Computed values

GGA-PBEsol predicts that HfTa2Nb2N5 (space group I4mm) (under biaxial strain of +0.75% in the (001) plane) has a lattice parameter a of 3.120 Å, a lattice constant c of 22.24 Å, a crystal density of 12.21 g/cm³, a mean NN distance of 2.185 Å, a distance from nitrogen to the furthest atom in its first coordination sphere of 2.356 Å and an out-of-plane strain normal to (001) of -0.361 %.
r²SCAN predicts that Hf3SnC2 (space group P-3m1) has a crystal density of 10.27 g/cm³, a mean NN distance of 2.065 Å, a lattice parameter a of 6.459 Å, a lattice constant c of 6.067 Å and an average Hf-site bond length (2 nearest neighbors) of 2.167 Å. Experiment gives Hf3SnC2 (P63/mmc) a density of 12.3 g/cm³ (theoretical density from lattice parameters).
r²SCAN+rVV10 gives 51R-silicon carbide (space group R3m) (under uniaxial strain of +1.5% in the [0001] direction) a CBM effective mass of 0.48 m_e. In experiments on unstrained SiC (alpha, wurtzite, P63mc), the electron mass is 0.6 m_e (300 K).
MACE-MPA-0+D3(BJ) (machine-learned potential) predicts that HgZnS2 (space group Cm) (under uniaxial strain of -1.5% in the [010] direction) has a total energy per atom referenced to zero strain of 0.884 meV/atom and a uniaxial normal stress (compression negative) of -0.846 GPa.
DFT-LDA gives LuZn3PAs2 (space group P-6m2) (ε = +1% along [0001], all other strain components zero) a computed band gap of 0.60 eV.
GGA-PBE predicts that anatase hafnium oxide (space group I41/amd) has a CBM effective mass of 0.60 m_e.
PET-OMat-S (machine-learned potential) gives GaNbC2 (space group P63mc) an enthalpy of formation of 0.34 eV/atom.
GW (G₀W₀@PBE) predicts that In3P2As (space group Imm2) has a computed band gap of 0.81 eV.
GGA-PBEsol predicts that GaAl3O6 (space group Cm) has a CBM effective mass of 0.34 m_e.
bond-order (force field) gives Cd3SeTe2 (space group Imm2) (+2.25% biaxial strain in the (001) plane, other dimensions held) a total energy per atom referenced to zero strain of 8.716 meV/atom and an average in-plane stress (σ_xx + σ_yy)/2 (tensile > 0) of 1.876 GPa.
r²SCAN+rVV10 predicts that NbReS2Se2 (space group P-6m2) (under biaxial strain of -1.5% in the (0001) plane) has an electronic density of states near the Fermi level (within about 0.2 eV) of 0.708 states/eV per atom.
GGA-PBE gives Cd2SO (space group P4/mmm) (under biaxial strain of -1% in the (110) plane) a mean atomic volume of 17.1 Å³/atom.
PBE+U predicts that Rb3Mn2F9 (space group P63/mmc) has a net magnetic moment μ of 0.57 μ_B/atom.
PBE+D3 gives Li2SnN2 (space group P-3m1) (+1% uniaxial strain along [0001]) a mean atomic volume of 10.4 Å³/atom.
DFT-LDA predicts that KBiTi2O6 (space group Amm2) (remark: doubtful) has a CBM effective mass of 1.02 m_e.
GGA-PBE gives L11 NiCu (space group R-3m) (remark: doubtful: it includes the strain energy of another functional's geometry) an enthalpy of formation of 0.03 eV/atom.